First-principles data

| crystal | symmetry | system | theory | remark | result |
|---|---|---|---|---|---|
| NaNbO3 | R3c | at 300 K | r2SCAN | - | median free path ℓ of the phonons that carry heat 7.7 nm; κ-weighted median phonon speed 3.1 km/s; median lifetime of the phonons responsible for heat conduction 2.6 ps |
| InAsTe$_3$ | P2$_1$/m, monoclinic | - | HSE06 + SOC | - | undoped thermopower at 300 K with ∇T along the direction of best electrical conduction -120 μV/K; undoped thermopower at 600 K with ∇T along the direction of best electrical conduction -99 μV/K; undoped thermopower at 900 K with ∇T along the direction of best electrical conduction -110 μV/K; Seebeck coeff. (intrinsic, 2nd most conductive direction, 300 K) -55 μV/K; Seebeck coeff. (intrinsic, 2nd most conductive direction, 600 K) -80 μV/K; Seebeck coeff. (intrinsic, 2nd most conductive direction, 900 K) -115 μV/K |
| FeAl$_2$SnO$_6$ | P1, triclinic | - | HSE06 | - | high-frequency dielectric constant 3.69; refr. index 1.92; birefringence 0.059; sub-bandgap reflectance 0.099; optical polarizability 11.2 Å³ per formula unit |
| Ba$_2$MgC$_6$O$_6$N$_6$ | R$\bar{3}$, rhombohedral | positive charge carriers (holes) | r2SCAN + SOC | The holes are so heavy that they may hop rather than move in bands, which the calculation assumes | peak relaxation-time-normalized power factor at 300 K 9.7 ×10¹⁰ W/(m K² s); peak relaxation-time-normalized power factor at 600 K 12 ×10¹⁰ W/(m K² s); peak relaxation-time-normalized power factor at 900 K 13 ×10¹⁰ W/(m K² s) |